First-principles data

r2SCAN+rVV10 predicts that HgP$_2$ (space group P6$_3$/mmc) has a bulk modulus divided by modulus of rigidity of 1.78, a v$_l$ of 3.01 km s⁻¹, a transverse sound velocity of 1.70 km s⁻¹, a Debye velocity of 1.90 km s⁻¹, a Debye temperature θ$_D$ of 200 K and a κ$_L$,min of 0.45 W/m·K. r2SCAN+U gives CrK$_2$O$_4$Rb (space group Fmm2) a distance to the convex hull of 38 meV atom⁻¹ and a mass per unit volume of 3.17 g/cc. r2SCAN+rVV10 gives CeFrTe$_2$ (space group R$\bar{3}$m) an effective mass of electrons in the (001) plane of 13 mₑ. r2SCAN+rVV10 predicts that InSn$_2$Te$_4$ (space group I$\bar{4}$2d) has a DOS at E$_F$ with SOC of 0.30 per eV per atom.